With rev-vdW-DF2//r2SCAN+rVV10, we obtain for tetrakis(dimethylamido)titanium adsorbed on a full inhibitor layer of acetic acid (bound by AcOH + NH2* → C2H3O2* + NH3; 4.3 per nm²), less one molecule per cell, on amorphous Si3N4 with 4.3 NH2 and 4.3 NH per nm² (1.16 nm² cell) (remark: not checked against measurements; one patch of a glass that a learned potential made; the slab has a lower form) a molecular E_ads, negative for exothermic adsorption of -0.70 eV. With rev-vdW-DF2, we obtain for the reaction SiH2N(C(CH3)(NCH3))(CH3)* → Me-amd* + SiH2* on Si-terminated MnP-type RhSi(011) (axes b < a < c) (Me-amd: N,N'-dimethylacetamidinate) a length of the breaking N-Si bond in the transition state of 2.25 angstrom, a TS imaginary mode frequency with a frozen slab (absolute value) of 131 cm-1, a q_Bader(ads) at the TS of -0.22 e and a ZPE correction to the forward barrier of 0.00 eV. Calculations on O3 adsorbed on bare rutile SnO2(110) (coverage 0.78 per nm², intact) with r2SCAN+rVV10 yield a shortest O_ads–Sn_surf bond distance of 2.07 angstrom, a shortest adsorbate O–surface O bond length of 1.71 angstrom and a largest-magnitude change in O-O bond length on adsorption (signed) of 0.188 angstrom. With optB88-vdW//rev-vdW-DF2, we obtain for breakdown of CH2CCHCCH2 already adsorbed on Al/Sc-terminated Al3Sc(111) into CH2CCH* and CH2C* (remark: not checked against measurements) a reaction energy for separately adsorbed reactants and products of 0.11 eV. Calculations on Ta(NtBu)(NEt2)3 adsorbed on Mo(110), with half a layer of O in threefold hollows (2×1) (not dissociated, surface concentration 0.55E14 cm-2) with rev-vdW-DF2 yield a shortest Ta_ads–O_surf bond distance of 2.30 angstrom. With r2SCAN+rVV10, we obtain for Ru cluster with 4 atoms on Cu(111) (adsorbed without reacting with the surface) (remark: this method missed its lab check; its magnetic state differs between methods) an energy of the heaped or upright form less the flat-lying form of 1.75 eV. Calculations on Pd3S (Cmcm, no. 63) (relaxed using the r2SCAN functional, b the shortest axis and a the longest) with PBEsol + Boltzmann transport with a constant relaxation time (remark: the same calculation in r2SCAN missed its lab check on Hall coefficients for a constant mean free path; the mean Hall coefficient's sign depends on the scattering that is assumed; so anisotropic that a polycrystal's value can lie far from the mean) yield an ordinary RH at 295 K (H ∥ a, low-field limit, negative if electron-like) of -7.66 ×10⁻¹⁰ m³/C, a normal Hall coefficient at 295 K (low field along b, negative for n-type conduction) of 2.35 ×10⁻¹⁰ m³/C, a low-field ordinary Hall coefficient RH at 295 K for B ∥ c of -0.422 ×10⁻¹⁰ m³/C and a direction-averaged ordinary low-field Hall coefficient RH at 295 K (negative for electrons) of -1.91 ×10⁻¹⁰ m³/C. Calculations on substitutional Ru on the Si site in cobalt disilicide (CoSi2) (Fm-3m, no. 225) with DFT (r2SCAN) yield a q_Bader(Ru) of -0.09 e, a magnetic moment on the Ru atom of 0.0 μ_B, a V_rel of 3.2 Å³, a shortest Ru-Co interatomic distance of 2.30 angstrom and a shortest Ru-Si interatomic distance of 2.68 angstrom. With HSE06 on r2SCAN geometries, we obtain for an O atom (bonded to 4 Zn; 3.07 Å from the defect) at interstitial H (charge -1; as a hydroxyl; nearest metals In at 2.6 Å, Zn at 2.7 Å, In at 2.8 Å, Zn at 2.8 Å and Zn at 2.9 Å) in a-In-Zn-O (cation ratio In:Zn = 1:2) (remark: such values missed their lab check; a learned potential made the glass; metals trap two of the electrons, and in HSE06 such forms are almost never as stable as charge +1; includes a lasting rearrangement of the glass) a C_Q (e²qQ/h) of ¹⁷O of 2.42 MHz. With transition-state theory on rev-vdW-DF2//r2SCAN+rVV10, we obtain for the reaction Ru(C6H6)(chd) → Ru(chd)* + C6H6* (Ru(C6H6)(chd) = (benzene)(1,3-cyclohexadiene)ruthenium) at a full inhibitor layer of acetic acid (bound by AcOH → C2H3O2* + ½ H2; 7.6 per nm²) on bare Ru(0001) (1.57 nm² cell, gas at 10 Pa) (remark: not checked against measurements; a structure isn't fully relaxed; a surface atom is drawn up, over an unknown barrier; from a constrained structure, not a true saddle; the final products' energy is unknown; the top may be a constrained point on the way into the layer; with estimated vibrations) a log₁₀ of the net reaction rate per surface site (s⁻¹) at 150 °C, side reactions ignored of -67.6, a log₁₀ of the net reaction rate per surface site (s⁻¹) at 250 °C, side reactions ignored of -54.9 and a log₁₀ of the net reaction rate per surface site (s⁻¹) at 350 °C, side reactions ignored of -46.2. Calculations on gaseous CaEt2 with PBE0-D3(BJ) yield a central-atom-to-ligand Ca-C distance of 2.344 angstrom, a q(Ca) of the central atom, IAO of 1.72 e and a Bader partial charge on the Ca centre of 1.49 e. With r2SCAN+rVV10, we obtain for one Au atom on a free-standing trigonal-prismatic (1H) MoSe2 monolayer missing one Se atom from its upper face (adatom arriving from the upper side, at its relaxed position) (remark: this method missed its lab check) a signed height from the midplane of the layer, positive above of 1.88 angstrom. With B3LYP-D4/C-PCM, we obtain for the second reaction intermediate (IM2) in the aqueous-phase Ga–P scission of the GaP model cluster Ga(OH)2(H2O)-PH2 by HF (6 further explicit waters, etchant at 1 mol/L, a path on which the metal first binds the new group; at this point: with the bond whole and a new group other than water on the metal) a d(Ga–P) for the bond to the leaving group of 2.695 angstrom, a length of the new Ga-F bond of 1.883 angstrom and an angle between the newly formed bond and the leaving-group bond of 82 degrees. With r2SCAN+rVV10, we obtain for a pseudomorphic Fe overlayer on fcc Co(111) (remark: this method missed its lab check on wetting) a film growth energy per atom for ML 1 with unstrained bulk metal as the reference (negative sign = wetting) of 0.12 eV, a film growth energy per atom for monolayer 2, referenced to the relaxed bulk metal of 0.06 eV, a film growth energy per atom for monolayer 3, referenced to the relaxed bulk metal of 0.08 eV, a first-monolayer wetting energy per unit area relative to the bulk metal (negative = wetting) of 0.35 J/m², an Eb(1 ML) = (E_slab + N E_atom − EML/slab)/N of 4.77 eV and an energy per atom to bury the first monolayer beneath the top substrate layer of -0.11 eV. Calculations on B2 MgLa (cell and coordinates from the r²SCAN meta-GGA) with r2SCAN + spin-orbit coupling yield a ρ₀λ product (constant mean free path approximation) of 16.1 ×10⁻¹⁶ Ω m². With DFT (r2SCAN), we obtain for an O atom (bonded to 1 In and 2 Ga; 2.84 Å from the defect) at an O vacancy (charge 0; the missing O was bonded to 2 In and 1 Ga; nearest metals In at 1.4 Å, Ga at 1.7 Å, In at 2.2 Å, Ga at 3.7 Å and Ga at 3.7 Å) in non-crystalline InGaZnO4 (remark: such values missed their lab check; a learned potential made the glass) a C_Q (e²qQ/h) of ¹⁷O of 6.96 MHz and an asymmetry parameter η of the electric field gradient tensor of 0.03.